Si–C scission (cluster: Si(OH)2F-CH3, model for: low-k SiCOH, etchant: aq. F⁻), 3 further explicit waters, etchant at 1 mol/L, associative path by LC-ωPBE-D3(BJ)/SMD//B3LYP-D4 (remark: this method missed its lab check) → free energy of activation ΔG_act (25 °C, max. rise from reactants or any prior minimum) 188.3 kJ mol⁻¹, common logarithm of the transition-state theory (TST) rate per bond per second in 1 molar etchant at 25 °C -20.2